DFT results

Compound, System, Theory, Average number of molecule–surface bonds [per molecule], Mean bond length between adsorbate S and surface Mo [Å]
clean molybdenum (110) surface, "ordered monolayer of the thiol C7H8S (R-SH → RS* + ½ H2, R = benzyl), 2-molecule cell, 4.09 molecules/nm²", rev-vdW-DF2, 3.5, 2.54